Calculated properties

Within Meep, on r2SCAN, Ga16Ir7Sc6 [Fm-3m, No. 225] is found to have an extinction ratio of the wire grid at 365 nm of 21.4 dB and a TM transmittance of the wire-grid polarizer at 365 nm of 66 %.
AlIn2P3 [I-4m2, No. 119] was studied in hybrid DFT (HSE06), where its calculated E_gap equals 2.16 eV.